Computed values

fluorinated monoclinic HfO2(001), with 7.6 bridging F per nm², after replacing 5.7 O per nm² by 2 F each (1.05 nm² cell) was studied in r2SCAN+rVV10 (remark: from a provisional projection; the starting surface has a lower form), where its mean ICOHP per F–Hf bond, added F with 1 Hf neighbours equals -7.51 eV and its mean fluorine–hafnium bond order (ICOBI) for added fluorine bound to 1 Hf equals 0.90.